| Crystal | Symmetry | Case | Theory | Remark | Result | observed |
|---|---|---|---|---|---|---|
| Ag$_{2}$ZnSiO$_{4}$ | #7 | biaxially strained by -1.5% in the (001) plane | GGA-PBEsol | without LO-TO splitting | highest-frequency Γ mode without LO–TO splitting 906 cm⁻¹ | - |
| B19 WIr | Pmma | -2.25% biaxial strain in the (010) plane, other dimensions held | HSE06 | - | frequency of the lowest Γ-point optical mode (negative values denote imaginary frequencies) 91.22 cm⁻¹ | - |
| CdAt3 | C2 | - | WC | - | electron effective mass m* 0.24 m₀ | - |
| Ca$_{2}$Cd$_{3}$Se$_{4}$Te | #8 | +0.75% strain applied along the [100] axis | HSE06 | - | calculated direct gap E$_{g}$,dir 1.963 eV; strain-induced change in total energy 0.328 meV/atom; σ$_{uniaxial}$ (tensile > 0) 0.549 GPa | - |
| Ag$_{2}$Cu$_{3}$ | #12 | - | GGA-PBEsol | - | bulk modulus 143 GPa | - |
| InAl$_{2}$PSb$_{2}$ | #8 | - | HSE06 | - | mean atomic volume 28.0 Å³/atom | - |
| LaTi$_{2}$Ga$_{4}$ | #139 | - | SCAN | - | density of states within about 0.2 eV of the Fermi energy 0.817 states/eV per atom | - |
| BaCa3Pb8 | R32 | - | TASK | - | calculated E$_{g}$ 0.00 eV | - |
| zincblende GaN | #216 | biaxially strained by -2.4% in the (001) plane | r²SCAN | - | density 6.224 g/cm³; nearest-neighbor distance averaged over all atoms 1.937 Å; minimum first-shell distance around Ga 1.937 Å; distance from gallium to the furthest atom in its first coordination sphere 1.937 Å; strain component in the direction normal to (001) 2.510 % | unstrained GaN (zincblende, F-43m): density 6.095 g/cm³ |
| Mn$_{2}$SnS$_{4}$ | #65 | shear strain of +0.75% between the [010] and [100] directions | rev-vdW-DF2+SOC | - | net magnetic moment μ 0.00 μ_B/atom | - |
| ScAlN2 | P2/m | - | revM06 | - | calculated direct gap E$_{g}$,dir 3.672 eV | - |
| cubic Mg$_{2}$Ge | - | - | HSE06 | - | calculated E$_{g}$ 0.52 eV | band gap 0.57 eV |
| Ag$_{2}$HgCl$_{2}$Br$_{2}$ | #5 | shear strain of +3.38% between the [001] and [010] directions | r²SCAN | - | nearest-neighbor distance averaged over all atoms 2.574 Å; minimum first-shell distance around Br 2.608 Å; distance from bromine to the furthest atom in its first coordination sphere 2.754 Å | - |
| La3ScS | Pm-3m | - | HSE06 | - | Hill shear modulus 27.61 GPa; E$_{VRH}$ 69.85 GPa; elastic stiffness constant C$_{11}$ 108.0 GPa; elastic stiffness constant C$_{12}$ 20.28 GPa; elastic stiffness constant C$_{44}$ 20.06 GPa; VRH Poisson's ratio 0.265 | - |
| YRhPdIn | F-43m | - | r²SCAN | - | mean atomic volume 18.6 Å³/atom | - |
| CaSc2PdPt | Cmcm | - | PET-MAD-S 1.6 (machine-learned potential) | - | enthalpy of formation -0.86 eV/atom | - |